Simulation summary

At the r2SCAN+rVV10 level, ZrVCrGa (space group F-43m) shows a ΔEf of -0.3 eV/atom.
At the r2SCAN level, LiPt3 (space group P63/mmc) shows a ΔEf of -0.4 eV/atom.